{"formula": "amorphous Al₂O₃ with no terminating surface groups", "case": "reaction [C4H12NSi]* + MoCl5 → Cl* + [C4H12NSi]MoCl4* at a full inhibitor layer of (dimethylamino)trimethylsilane (bound by SiMe3(NMe2) → SiC4H12N* + CH3*; 0.9 per nm²), surface cell area 1.11 nm²", "xc": "r2SCAN+rVV10", "remark": "not checked against measurements; from a constrained structure, not a true saddle; one patch of a glass that a learned potential made; the true top may be higher", "ΔETS (vs. separated reactants) [eV]": 0.31, "ΔE‡ (from the adsorbed state) [eV]": 1.71}
{"formula": "clean (001) surface of C54-TiSi₂", "case": "reaction [C5H4N]* + MoO2Cl2 → Cl* + [C5H4N]MoO2Cl* at a full inhibitor layer of pyridine (bound by pyridine → C5H4N* + H*; 3.8 per nm²), surface cell area 1.57 nm²", "xc": "rev-vdW-DF2//r2SCAN+rVV10", "remark": "not checked against measurements; from a constrained structure, not a true saddle; the slab has a lower form", "ΔETS (vs. separated reactants) [eV]": 0.00}
{"formula": "bare Mo(110)", "case": "reaction Mo(CO)6 → Mo(CO)5* + CO* at a full inhibitor layer of bis(dimethylamino)dimethylsilane (bound by SiMe2(NMe2)2 → SiC6H17N2* + ½ H2; 2.0 per nm²), 1.54 nm² cell", "xc": "optB88-vdW//r2SCAN+rVV10", "remark": "not checked against measurements; from a constrained structure, not a true saddle; the inhibitors move aside, over an unknown barrier; the top may be a constrained point on the way into the layer", "ΔETS (vs. separated reactants) [eV]": 0.22, "ΔETS = ETS(with inhibitor) − ETS(without inhibitor), best site on each surface [eV]": 4.54}
{"formula": "a-SiO₂ with an OH site density of 4.1 sites/nm²", "case": "reaction O-H* + Ru(EtCp)(NC4H4) → O-Ru(NC4H4)* + EtCpH (Ru(EtCp)(NC4H4) = (ethylcyclopentadienyl)(pyrrolyl)ruthenium), surface cell area 1.45 nm²", "xc": "ωB97M-V//r2SCAN+rVV10", "remark": "r2SCAN+rVV10 missed its lab check on barriers; a lower path may exist; one patch of a glass that a learned potential made; the reference surface relaxed to a lower form; the slab has a lower form", "ΔETS (vs. separated reactants) [eV]": 0.59}
{"formula": "bare W(110) slab", "case": "reaction [C5H7O2]* + Ru(EtCp)2 → EtCp* + [C5H7O2]Ru(EtCp)* (Ru(EtCp)2 = bis(ethylcyclopentadienyl)ruthenium) at a full inhibitor layer of acetylacetone (enol) (bound by Hacac → C5H7O2* + ½ H2; 2.7 per nm²), surface cell area 1.48 nm²", "xc": "rev-vdW-DF2//r2SCAN+rVV10", "remark": "not checked against measurements; from a constrained structure, not a true saddle", "ΔETS (vs. separated reactants) [eV]": 4.81, "ΔE‡ (from the adsorbed state) [eV]": 5.48}
{"formula": "a-HfO₂ with an OH site density of 6.7 sites/nm²", "case": "reaction O-[C5H13O2Si]* + HfCp(NMe2)3 → O-Hf(C5H5)(NMe2)2* + [C5H13O2Si]NMe2* (HfCp(NMe2)3 = (cyclopentadienyl)tris(dimethylamido)hafnium) at a full inhibitor layer of trimethoxy(propyl)silane (bound by Si(nPr)(OMe)3 + H* → SiC5H13O2* + CH4O; 2.5 per nm²), less one molecule per cell,, surface cell area 1.19 nm²", "xc": "r2SCAN+rVV10", "remark": "not checked against measurements; a higher saddle may lie on the way; an unconfirmed saddle; one patch of a glass that a learned potential made", "ΔETS (vs. separated reactants) [eV]": 1.01, "ΔE‡ (from the adsorbed state) [eV]": 2.07}
{"formula": "bare TiN(100)", "case": "reaction Si2Cl6 → Si(SiCl3)Cl2* + Cl*, 1.16 nm² cell", "xc": "r2SCAN+rVV10", "remark": "this method missed its lab check on barriers; a lower path may exist; an unconfirmed saddle", "ΔETS (vs. separated reactants) [eV]": -2.94}
{"formula": "bare Ru(0001) slab", "case": "reaction Ru(cymene)(chd) → C16H21Ru* + H* (by C-H scission; Ru(cymene)(chd) = (1,3-cyclohexadiene)(p-cymene)ruthenium) at a full inhibitor layer of butanethiol (bound by BuSH → C4H9S* + ½ H2; 5.7 per nm²), less one molecule per cell,, surface cell area 1.57 nm²", "xc": "r2SCAN+rVV10", "remark": "not checked against measurements; an unconfirmed saddle", "ΔETS (vs. separated reactants) [eV]": 0.44, "ΔE‡ (from the adsorbed state) [eV]": 1.23, "ΔETS = ETS(with inhibitor) − ETS(without inhibitor), best site on each surface [eV]": 2.81}